LaCoNi8In2 (space group P4/mbm) by DFT-PBE → largest spin moment on one atom 1.240 μB
bismuth ruthenium iron oxide (Bi2RuFeO6) (space group C2/m) by HSE03 → largest spin moment on one atom 4.139 μB
Cr2Ca2SiO7 (space group P-421m) by DFT (r2SCAN) → largest spin moment on one atom 2.750 μB
magnesium cadmium vanadium oxide (Mg2CdV2O8) (space group P21/c) by PBE+U → largest spin moment on one atom 0.000 μB